## intermetallic Cu11Al(10-10) surface in No. 189, 11.4 Å film
HSEsol results
remark: doubtful: it includes the strain energy of another functional's geometry
E_surf: 1.80 J m⁻²

## Zr8CN2(010) surface in No. 12, 11.5 Å film
MS-B86bl results
remark: doubtful: it includes the strain energy of another functional's geometry
E_surf: 1.83 J m⁻²

## intermetallic Sr4Mg3(110) surface in No. 139, 8.6 Å film
SevenNet-0 (machine-learned potential) results
E_surf: 0.22 J m⁻²

## YAgS2 (yttrium silver sulfide) in No. 113, (001)-oriented surface, 8.2 Å film
HISS results
remark: doubtful: it includes the strain energy of another functional's geometry
E_surf: 0.61 J m⁻²

## UGeO4(001) surface in No. 88, 5.5 Å film
PET-OMat-S+D3(BJ) (machine-learned potential) results
E_surf: 1.10 J m⁻²

## ScHfP2 (scandium hafnium phosphide) in No. 141, (110)-oriented surface, 9.2 Å film
optB86b-vdW results
remark: doubtful: it includes the strain energy of another functional's geometry
E_surf: 1.86 J m⁻²

## Ba2OsH6 (barium osmium hydride) in No. 225, (111)-oriented surface, 18.4 Å film
PBEsol results
E_surf: 0.42 J m⁻²

## zinc-blende beryllium polonide(110) surface, 12.3 Å film
PBEsol results
E_surf: 0.42 J m⁻²